Computed values

1. Zr3Si0.25As0.75 (P42/n), random solid solution: DFT (r2SCAN) mixing enthalpy -4.2 meV atom⁻¹, ΔH_mix/[x(1 − x)] -0.090 eV per shared site, crystallographic density D_x 6.74 g/cc, volume in excess of the Vegard's law prediction 0.0 %